Crystal & Symmetry & System & experiment & Theory & Result \\
\hline
ZnCu2SiS4 & P21/c, monoclinic & spin-restricted & ZnCu2SiS4 (wurtz-stannite, Pmn21): smallest direct gap 3.39 eV (single crystal, E perpendicular to c, extrapolated to 0 K, piezoreflectance); ZnCu2SiS4 (α, orthorhombic): density 3.94 g/cm³ (experimental density) & DFT-HSE06 & calculated Eg^dir 3.00 eV; volumetric mass density 3.79 g cm⁻³ \\
Ba2CuRuO6 & P63/mmc & - & - & r²SCANh & calculated Eg^dir 1.05 eV; volumetric mass density 6.77 g cm⁻³ \\
BaCdH4 & Pnma & - & - & DFT-HSE06 & calculated Eg^dir 3.49 eV \\
Ti2Au2AgNaO6 & C2/m, monoclinic & - & - & DFT-HSE06 & calculated Eg^dir 2.04 eV; calculated band-gap energy (incl. SOC) 1.88 eV \\